We ran r2SCAN+rVV10 on the band of the bend of SiH bonded to three Si (4 modes per cell) at the reacting site after the step SiH2Cl2(g) → SiH2Cl* + Cl* (at two bonded surface atoms (bare Si and bare Ge)) on otherwise hydrogen-terminated Si(110) surface (1.3 nm² cell) (remark: the product may have lower forms) and found that its harmonic frequency ω of the band's lowest-frequency mode is 608 1/cm and its maximum harmonic wavenumber among the band's modes is 651 1/cm.
When Hf-site Ag in m-hafnia (charge 0, spin 1/2, about C1 symmetry, nucleus: Hf with 7 O at 2.04 to 2.26 Å, 2.1 Å from the atom with the most spin) is calculated with DD-PBE0 on HSE06 geometries, the ∫(ρ↑ − ρ↓) dV over the atom's Voronoi cell is -0.007 electrons.
We ran optB86b-vdW on r2SCAN geometries on vacancy-mediated Zn diffusion in cubic HfC (hafnium carbide) (space group Fm-3m, No. 225) (on C's site, paired with a vacancy of C) (remark: the same calculation in r2SCAN missed its lab check) and found that its Q at fixed vacancy concentration is 3.63 eV.
We ran optB88-vdW on rev-vdW-DF2 geometries on an ordered monolayer of the phosphonic acid C6H6F9O3P (R-PO(OH)2 → RPO3H* + ½ H2, R = 1H,1H,2H,2H-perfluorohexyl) on pristine (111) facet of Pt (remark: this kind of calculation missed its lab check) and found that its packing density with the lowest energy per molecule among 2.5, 3 and 3.75 is 3.75 molecules/nm².